Calculated properties

An O atom (bonded to 1 In and 2 Zn; 3.42 Å from the defect) at an O vacancy (charge 0; the missing O was bonded to 1 In, 1 Ga and 2 Zn; nearest metals Ga at 1.5 Å, Zn at 1.7 Å, In at 2.3 Å, Zn at 2.6 Å and Zn at 3.3 Å) in glassy InGaZnO₄ was studied in HSE06 on r2SCAN geometries (remark: such values missed their lab check; a learned potential made the glass), where its ¹⁷O quadrupole coupling constant (C_Q) equals 5.98 MHz.

Within LAK on r2SCAN geometries, an O atom (bonded to 3 Ga at 1.82 to 1.90 Å) in glassy Ga₂O₃ (pristine, quenched model 2) (remark: such values missed their lab check; a learned potential made the glass) is found to have a ¹⁷O quadrupole coupling constant (C_Q) of 4.80 MHz.

Within LAK on r2SCAN geometries, an O atom (bonded to 1 Ga and 3 Zn; 2.70 Å from the defect) at an O vacancy (charge 0; the missing O was bonded to 2 Ga and 2 Zn; nearest metals Ga at 1.4 Å, Ga at 1.6 Å, Zn at 2.3 Å, Zn at 2.8 Å and Zn at 2.9 Å) in amorphous Ga-Zn mixed oxide with a molar Ga-to-Zn ratio of 1:1 (remark: such values missed their lab check; a learned potential made the glass) is found to have a ¹⁷O quadrupole coupling constant (C_Q) of 2.26 MHz.

An O atom (neighbours Ga at 1.88 Å (which has 4 O), Ga at 1.91 Å (6 O), Zn at 1.94 Å (4 O); 2.53 Å from the defect) at interstitial H (charge -1; as H on metal; nearest metals Ga at 1.5 Å, Ga at 2.0 Å, Ga at 3.2 Å, Zn at 3.3 Å and Ga at 3.6 Å) in amorphous Ga-Zn oxide (Ga:Zn = 5:1) was studied in r2SCAN (remark: such values missed their lab check; a learned potential made the glass; usually not the lowest form at this charge; includes a lasting rearrangement of the glass), where its ¹⁷O quadrupole coupling constant (C_Q) equals 5.93 MHz and its η (EFG) equals 0.33.